DFT (PBE) gives the (100) surface of WMnAs (P4/nmm) (9.4 Å film) (remark: doubtful) a surface energy σ of 1.72 J/m². SevenNet-0 (machine-learned potential) gives the (100) surface of BaSrHf2O6 (I-42m) (11.6 Å film) a surface energy σ of 1.16 J/m².